Calculated properties

## Ru(0001) with adsorbed CCHCO
rev-vdW-DF2 results
shortest bond from adsorbate C to surface Ru: 2.00 Å
shortest bond from adsorbate O to surface Ru: 2.12 Å
longest C-C bond length within the adsorbate: 1.46 Å
C-H bond length within the adsorbate: 1.10 Å
C-O bond length within the adsorbate: 1.30 Å